Simulation summary

Task: estimate the HSE06 on r²SCAN geometries result for an extra Co atom in amorphous SiOₓ with x = 1.5 (charge +2, Fermi level at mid-gap, mean over cells' lowest sites) (remark: not checked against measurements; the glass is a bond-switching model; this method may prefer other sites).
Answer: solution energy (against a free Co atom) 1.12 eV